compound; case; functional; remark; result
interstitial Si near the interface of SiO2 on Si(001) (model 3); amorphous SiO2 layer, 1.0 Å away from interface 1, bonded to 3 oxygen when the charge is +2, and to 1 hydrogen and 3 silicon when it is 0; hybrid DFT (HSE06); "one site in one model; one charge is only metastable; includes a wider rearrangement of the stack; the defect moves or rebonds away from this site; this method missed its lab check"; "transition level above valence band of Si (+2/0) -0.72 eV; transition level below conduction band of Si (+2/0) 1.84 eV; transition level above valence band of amorphous SiO2 (+2/0) 2.77 eV; transition level below conduction band of amorphous SiO2 (+2/0) 4.70 eV; transition level above valence band of Si (+1/0) -1.26 eV; transition level below conduction band of Si (+1/0) 2.38 eV"
V_Si-3H complex near the Si4O5N2/Si(001) interface; 3.4 Å on the silicon side of interface no. 1; DFT (r2SCAN); "one site in one model; one charge is only metastable; the same calculation in HSE06 missed its lab check"; transition level above valence band of Si (+1/0) -0.09 eV
interstitial Si near the interface of HfO2/SiO2 on Si(001); 0.4 Å into the amorphous SiO2 from interface 2, the first interface of SiO2 with HfO2, bonded to 3 O + 1 Si at charge +2, bonded to 3 O + 1 Si at charge 0; TASK; "one site in one model; one charge is only metastable; includes a wider rearrangement of the stack; not converged with the cell's size; the same calculation in HSE06 missed its lab check"; transition level above valence band of Si (+2/0) 1.63 eV